tetragonal BaTa4O6 (P4/mmm) was studied in HSE06, where its atomic volume equals 12.9 Å^3/atom. Within r2SCAN, the (10-11) surface of GdPt2Sn (P63/mmc) is found to have a surface energy per unit area of 1.35 J m⁻².